Calculated properties

At the DFT (LDA) level, the (001) surface plane of BaSO$_{4}$ (Pnma, orthorhombic) (t$_{film}$ = 7.1 Å) shows a theoretical smallest direct gap of 5.601 eV.

According to r2SCAN+SOC, the neutral point defect V$_{\mathrm{Pt}}$ (site 2 of 3) in Ca$_{2}$Pt$_{4}$ZnSi$_{3}$ (P$\bar{4}$m2, tetragonal) (pure-element reservoirs, 40-atom supercell) (remark: doubtful: it includes the strain energy of another functional's geometry) has a formation energy of 1.64 eV.